Calculated properties

| Formula | Symmetry | System | Method | Remark | Substitution energy [eV] |
|---|---|---|---|---|---|
| wolframite-type ScNbO4 | P2/c | Hf substituting for Nb, 1 in 4 | r2SCAN meta-GGA | doubtful | 0.7 |
| tetradymite-type Bi2Te2Se | R-3m | I substituting for Se, 1 in 7 | rVV10 | doubtful | 0.0 |